Computed values

We ran r2SCAN on Sc4Ir3Zn in No. 139 and found that its width of the energy range where the principal components of Re ε differ in sign is 0.00 eV and its absorptive part ε_2 of the interband dielectric function averaged from 800 to 2500 nm is 47.
We ran r2SCAN on Zr4N3 in I4/mmm and found that its wavelength of the dip in reflectivity is 490 nm and its reflectance at the local minimum of the reflection spectrum is 48 %.
When Sr8CuAu2 in C2/m is calculated with r2SCAN, the resistivity–mean free path product along the worst axis is 43.3 ×10⁻¹⁶ Ω m².
We ran r2SCAN+U on Na7Fe3O8 in No. 2 and found that its formation energy per atom is -1.7 eV/atom.
When HoTeI in No. 59 is calculated with r2SCAN+rVV10, the holmium 5d occupation number per atom is 1.9, the tellurium 5s occupation number per atom is 1.7, the centre of gravity of the occupied Te 5s states with respect to the top of the valence band is -10.30 eV, the tellurium 5p occupation number per atom is 4.6, the centre of gravity of the occupied Te 5p states with respect to the top of the valence band is -1.82 eV and the iodine 5p occupation number per atom is 5.3.
When Sc3CSb in Cmmm is calculated with r2SCAN, the Sc 3d projected DOS at the Fermi level (states/eV per Sc atom) is 0.72, the C 2p projected DOS at the Fermi level (states/eV per C atom) is 0.059, the Sb 5s projected DOS at the Fermi level (states/eV per Sb atom) is 0.009 and the Sb 5p projected DOS at the Fermi level (states/eV per Sb atom) is 0.075.
We ran r2SCAN+rVV10 on Na2MnHf2Se6 in No. 12 and found that its d_NN(Hf–Se) is 2.67 angstrom, its d_NN(Mn–Se) is 2.72 angstrom and its d_NN(Na–Se) is 2.94 angstrom.
We ran r2SCAN+rVV10 on TiTaTe4 in No. 12 and found that its resistivity–mean free path product along the worst axis is 100 ×10⁻¹⁶ Ω m².
We ran r2SCAN on WIr2Zn2 in Cmmm and found that its formation energy per atom is -0.2 eV/atom.
When KYP2O7 in No. 63 is calculated with r2SCAN, the average Bader volume of K is 21.2 Å3, the average Bader volume of Y is 12.5 Å3, the average Bader volume of P is 2.8 Å3 and the average Bader volume of O is 17.4 Å3.
When C28H28Br2N4O10Zn in P-1 is calculated with r2SCAN+rVV10, the nitrogen 2p occupation number per atom is 3.6, the centre of gravity of the occupied N 2p states with respect to the top of the valence band is -5.53 eV, the hydrogen 1s occupation number per atom is 0.6, the centre of gravity of the occupied H 1s states with respect to the top of the valence band is -6.63 eV, the zinc 3d occupation number per atom is 10 and the centre of gravity of the occupied Zn 3d states with respect to the top of the valence band is -4.61 eV.
When apatite-type Ca5V3O12Cl is calculated with r2SCAN, the mean atomic volume is 14 Å^3/atom.
We ran r2SCAN+rVV10 on K3Tm2SbTe6 in No. 12 and found that its electron effective mass m* is 1.70 m_e.
We ran r2SCAN on Hf2TiNi2Pd2As4 in No. 6 and found that its mean atomic volume is 17 Å^3/atom.
We ran r2SCAN+rVV10 on Rb2SrBr4 in No. 55 and found that its formation energy per atom is -2.2 eV/atom.
We ran r2SCAN on SrGeN in No. 129 and found that its mean atomic volume is 19 Å^3/atom.